{"formula": "TaVPt6", "sg": "Cmmm", "xc": "r2SCAN", "density [g/cm³]": 19.15, "mean distance to the nearest neighbour [Å]": 2.749, "lattice constant a [Å]": 5.522, "lattice constant b [Å]": 7.974, "lattice constant c [Å]": 5.523, "mean distance from V to its 12 nearest neighbours [Å]": 2.777}